Calculated properties

| Crystal | Symmetry | Method | Ratio of absorption cross-section to particle volume for a small sphere suspended in water at wavelengths of 400 to 700 nm [μm²/μm³] | Ratio of absorption cross-section to particle volume for a small sphere suspended in water at wavelengths of 700 to 1350 nm [μm²/μm³] |
|---|---|---|---|---|
| CaPt2ZnSi2 | P-3m1 | r2SCAN meta-GGA | 24 | 3.2 |